Simulation summary

With DFT (r2SCAN), we obtain for Sc solute at the Ir Σ5(210)[001] STGB (fcc) (replacing Ir, 6.05 solute atoms per nm²) a shortest scandium-iridium distance of 2.83 Å, a scandium solute charge by Bader partitioning of 1.70 e and a change in grain boundary normal expansion with respect to the clean boundary of 0.26 Å.